r²SCAN run on InGaIrO6 (space group No. 163) finished: electron effective mass = 2.60 electron masses
r²SCAN run on Na4LiCl5 (space group C2/m) finished: electron effective mass = 0.42 electron masses
r²SCAN+rVV10 run on C11H10F2O2 (space group P-1) finished: electron effective mass = 6.70 electron masses
r²SCAN run on TbTmCu2O2Se2 (space group No. 99) finished: electron effective mass = 0.27 electron masses